Task: estimate the PET-MAD-S 1.6 (machine-learned potential) result for BaHHgSb (P4/nmm).
Answer: elastic constant C44 21.87 GPa, Poisson's ratio (Hill average) 0.283, longitudinal speed of sound in a polycrystal 2.690 km/s, transverse speed of sound in a polycrystal 1.479 km/s and elastic Debye temperature 167.8 K

Q: What does PET-OMAD-S (machine-learned potential) give for K2PbSe2 (P-3m1)?
A: The elastic constant C44 is 13.78 GPa, the Poisson's ratio (Hill average) is 0.328, the longitudinal speed of sound in a polycrystal is 2.850 km/s, the transverse speed of sound in a polycrystal is 1.442 km/s and the elastic Debye temperature is 151.5 K.

Q: What does PET-OMAD-S (machine-learned potential) give for scheelite-type O$_4$VY?
A: The elastic constant C44 is 61.51 GPa, the highest zone-centre vibration of the computed cell is 818.4 cm⁻¹, the Poisson's ratio (Hill average) is 0.317, the longitudinal speed of sound in a polycrystal is 6.933 km/s, the transverse speed of sound in a polycrystal is 3.589 km/s and the elastic Debye temperature is 528.5 K.
Experiment gives O4VY (I41/amd) a Poisson's ratio of 0.33 (single crystal, Nd-doped).

Q: What does GGA-PBEsol give for AsGa$_5$Sb$_4$ (I$\bar{4}$m2)?
A: The elastic constant C44 is 40.38 GPa, the Poisson's ratio (Hill average) is 0.253, the Vickers hardness (empirical estimate) is 4.834 GPa, the longitudinal speed of sound in a polycrystal is 4.181 km/s, the transverse speed of sound in a polycrystal is 2.405 km/s and the elastic Debye temperature is 264.0 K.

Task: estimate the rigid-ion Morse (force field) result for GeMgO$_3$ (R32).
Answer: elastic constant C44 87.83 GPa, Poisson's ratio (Hill average) 0.289, longitudinal speed of sound in a polycrystal 8.143 km/s, transverse speed of sound in a polycrystal 4.434 km/s and elastic Debye temperature 688.2 K
In the lab, GeMgO3 (ilmenite structure, R-3) shows a longitudinal speed of sound of 7.97 km/s (polycrystal) and a transverse speed of sound of 4.21 km/s (polycrystal).

Task: estimate the GGA-PBEsol result for Al$_2$CuPd (Fm$\bar{3}$m).
Answer: elastic constant C44 95.42 GPa and Poisson's ratio (Hill average) 0.358

Q: What does PET-OMat-S (machine-learned potential) give for Ge$_2$MgPdSr (I$\bar{4}$m2)?
A: The elastic constant C44 is 44.49 GPa, the Poisson's ratio (Hill average) is 0.253, the longitudinal speed of sound in a polycrystal is 4.398 km/s, the transverse speed of sound in a polycrystal is 2.529 km/s and the elastic Debye temperature is 301.8 K.

Task: estimate the MACE-MPA-0 (machine-learned potential) result for Hf$_3$N$_8$Si$_3$ (R$\bar{3}$m).
Answer: elastic constant C44 78.09 GPa, Poisson's ratio (Hill average) 0.317, longitudinal speed of sound in a polycrystal 6.353 km/s, transverse speed of sound in a polycrystal 3.287 km/s and elastic Debye temperature 494.3 K

Q: What does MACE-MPA-0 (machine-learned potential) give for CuNiSi$_2$Zr (I$\bar{4}$m2)?
A: The elastic constant C44 is 93.07 GPa, the Poisson's ratio (Hill average) is 0.272, the longitudinal speed of sound in a polycrystal is 6.285 km/s, the transverse speed of sound in a polycrystal is 3.517 km/s and the elastic Debye temperature is 483.6 K.

Task: estimate the SevenNet-0 (machine-learned potential) result for BaCrF$_6$ (R$\bar{3}$).
Answer: elastic constant C44 18.19 GPa, Poisson's ratio (Hill average) 0.164, longitudinal speed of sound in a polycrystal 2.822 km/s, transverse speed of sound in a polycrystal 1.790 km/s and elastic Debye temperature 216.2 K

Q: What does MACE-MPA-0 (machine-learned potential) give for Ga$_2$Pd$_4$ScZr (P$\bar{6}$m2)?
A: The elastic constant C44 is 34.42 GPa, the Poisson's ratio (Hill average) is 0.345, the longitudinal speed of sound in a polycrystal is 4.703 km/s, the transverse speed of sound in a polycrystal is 2.286 km/s and the elastic Debye temperature is 294.1 K.

Q: What does PET-OMat-S (machine-learned potential) give for In$_3$P$_2$Sb (I$\bar{4}$m2)?
A: The elastic constant C44 is 31.75 GPa, the Poisson's ratio (Hill average) is 0.288, the Vickers hardness (empirical estimate) is 3.620 GPa, the longitudinal speed of sound in a polycrystal is 4.035 km/s, the transverse speed of sound in a polycrystal is 2.203 km/s and the elastic Debye temperature is 236.5 K.

Task: estimate the MACE-MPA-0 (machine-learned potential) result for AgLi$_2$S$_4$Sb (I$\bar{4}$2m).
Answer: elastic constant C44 19.26 GPa, Poisson's ratio (Hill average) 0.318, longitudinal speed of sound in a polycrystal 3.847 km/s, transverse speed of sound in a polycrystal 1.987 km/s and elastic Debye temperature 233.1 K

Task: estimate the PET-MAD-S 1.6 (machine-learned potential) result for BaSrZn2SiGe (P3m1).
Answer: elastic constant C44 35.71 GPa, Poisson's ratio (Hill average) 0.196, longitudinal speed of sound in a polycrystal 4.526 km/s, transverse speed of sound in a polycrystal 2.784 km/s and elastic Debye temperature 310.6 K

Task: estimate the MACE-MPA-0 (machine-learned potential) result for AuBaSi$_3$ (I4mm).
Answer: elastic constant C44 47.50 GPa, Poisson's ratio (Hill average) 0.285, longitudinal speed of sound in a polycrystal 4.282 km/s, transverse speed of sound in a polycrystal 2.346 km/s and elastic Debye temperature 282.0 K

Q: What does PET-OMat-S+D3(BJ) (machine-learned potential) give for Sc2GeSe4 (R-3m)?
A: The elastic constant C44 is 5.98 GPa and the Poisson's ratio (Hill average) is 0.312.

Q: What does MACE-MPA-0 (machine-learned potential) give for InN$_4$Sc$_2$Y (P4/mmm)?
A: The elastic constant C44 is 142.0 GPa, the Poisson's ratio (Hill average) is 0.199, the longitudinal speed of sound in a polycrystal is 7.930 km/s, the transverse speed of sound in a polycrystal is 4.860 km/s and the elastic Debye temperature is 684.1 K.

Task: estimate the PET-OMAD-S (machine-learned potential) result for Al$_2$PdSe$_4$ (I$\bar{4}$2m).
Answer: elastic constant C44 14.72 GPa and Poisson's ratio (Hill average) 0.342

Task: estimate the rigid-ion Morse (force field) result for Mg$_4$O$_7$Zn$_3$ (I4/mmm).
Answer: elastic constant C44 112.2 GPa, Poisson's ratio (Hill average) 0.251, longitudinal speed of sound in a polycrystal 7.846 km/s, transverse speed of sound in a polycrystal 4.527 km/s and elastic Debye temperature 710.9 K

Q: What does PET-OMat-S (machine-learned potential) give for AlIn$_4$P$_5$ (I$\bar{4}$m2)?
A: The elastic constant C44 is 45.10 GPa, the Poisson's ratio (Hill average) is 0.270, the Vickers hardness (empirical estimate) is 5.132 GPa, the longitudinal speed of sound in a polycrystal is 5.051 km/s, the transverse speed of sound in a polycrystal is 2.835 km/s and the elastic Debye temperature is 320.5 K.

Q: What does PET-MAD-S 1.6 (machine-learned potential) give for N$_3$Na (I4/mcm)?
A: The elastic constant C44 is 8.84 GPa, the Poisson's ratio (Hill average) is 0.279, the longitudinal speed of sound in a polycrystal is 4.989 km/s, the transverse speed of sound in a polycrystal is 2.763 km/s and the elastic Debye temperature is 394.9 K.

Q: What does MACE-MPA-0 (machine-learned potential) give for Al2NP (P3m1)?
A: The elastic constant C44 is 47.73 GPa, the Poisson's ratio (Hill average) is 0.319, the Vickers hardness (empirical estimate) is 7.225 GPa, the longitudinal speed of sound in a polycrystal is 8.170 km/s, the transverse speed of sound in a polycrystal is 4.212 km/s and the elastic Debye temperature is 566.5 K.

Q: What does PET-OMAD-S (machine-learned potential) give for AlGaSc (P$\bar{6}$m2)?
A: The elastic constant C44 is 75.11 GPa, the Poisson's ratio (Hill average) is 0.217, the longitudinal speed of sound in a polycrystal is 6.045 km/s, the transverse speed of sound in a polycrystal is 3.633 km/s and the elastic Debye temperature is 462.2 K.

Task: estimate the GGA-PBEsol result for Hg₄SSeTe₂ (P3m1, #156).
Answer: elastic constant C44 11.54 GPa, Poisson's ratio (Hill average) 0.368, longitudinal speed of sound in a polycrystal 2.856 km/s, transverse speed of sound in a polycrystal 1.305 km/s and elastic Debye temperature 139.8 K

Task: estimate the PET-OMAD-S (machine-learned potential) result for HfW3 (P4/mmm).
Answer: elastic constant C44 76.28 GPa, Poisson's ratio (Hill average) 0.355, longitudinal speed of sound in a polycrystal 4.244 km/s, transverse speed of sound in a polycrystal 2.013 km/s and elastic Debye temperature 264.4 K

Task: estimate the MACE-MPA-0 (machine-learned potential) result for Pd3HfSe5 (R3).
Answer: elastic constant C44 31.70 GPa, Poisson's ratio (Hill average) 0.382, longitudinal speed of sound in a polycrystal 3.436 km/s, transverse speed of sound in a polycrystal 1.501 km/s and elastic Debye temperature 184.9 K

Task: estimate the SevenNet-l3i5 (machine-learned potential) result for Ta$_4$W$_3$ (P6/mmm).
Answer: elastic constant C44 26.09 GPa, Poisson's ratio (Hill average) 0.412, longitudinal speed of sound in a polycrystal 4.078 km/s, transverse speed of sound in a polycrystal 1.574 km/s and elastic Debye temperature 202.7 K

Task: estimate the GGA-PBEsol result for PbTe (P6$_3$/mmc).
Answer: elastic constant C44 38.73 GPa, Poisson's ratio (Hill average) 0.293, longitudinal speed of sound in a polycrystal 2.931 km/s, transverse speed of sound in a polycrystal 1.587 km/s and elastic Debye temperature 162.8 K
In experiments on PbTe (Fm-3m), the Poisson's ratio is 0.26 and the Debye temperature is 130 K (calorimetric). In experiments on PbTe (NaCl type, Fm-3m), the transverse speed of sound is 1600 m/s. In experiments on PbTe (rock-salt, Fm-3m), the longitudinal speed of sound is 2.91 km/s (ultrasonic).

Q: What does GGA-PBEsol give for AgEuFTe (P4/nmm)?
A: The elastic constant C44 is 28.26 GPa, the largest spin moment on one atom is 6.765 μB, the Poisson's ratio (Hill average) is 0.316, the longitudinal speed of sound in a polycrystal is 3.320 km/s, the transverse speed of sound in a polycrystal is 1.724 km/s and the elastic Debye temperature is 207.8 K.

Task: estimate the PET-OMat-S (machine-learned potential) result for AgAlMg$_2$ (P6$_3$/mmc).
Answer: elastic constant C44 27.38 GPa, Poisson's ratio (Hill average) 0.260, longitudinal speed of sound in a polycrystal 5.131 km/s, transverse speed of sound in a polycrystal 2.921 km/s and elastic Debye temperature 359.0 K

Task: estimate the PET-OMat-S+D3(BJ) (machine-learned potential) result for GaPSr (P3m1).
Answer: elastic constant C44 46.45 GPa, Poisson's ratio (Hill average) 0.211, longitudinal speed of sound in a polycrystal 4.538 km/s, transverse speed of sound in a polycrystal 2.747 km/s and elastic Debye temperature 314.2 K

Q: What does PET-OMat-S (machine-learned potential) give for AlMo$_5$W$_2$ (I4/mmm)?
A: The elastic constant C44 is 93.74 GPa, the Poisson's ratio (Hill average) is 0.324, the longitudinal speed of sound in a polycrystal is 5.555 km/s, the transverse speed of sound in a polycrystal is 2.832 km/s and the elastic Debye temperature is 376.8 K.